| compound | symmetry | system | method | remark | isotropic ²⁷Al hyperfine coupling a [MHz] | axial ²⁷Al hyperfine coupling b (A∥ = a + 2b) [MHz] |
|---|---|---|---|---|---|---|
| alpha-alumina | R-3c | Fe_Al, charge -2, spin 3/2, about C3 symmetry, nucleus: Al with 6 O at 1.83 to 1.99 Å, 3.38 Å from the atom with the most spin, mean of 3 alike | PBEsol on HSE06 geometries | the isotropic part lacks core polarization | 0.17 | 0.54 |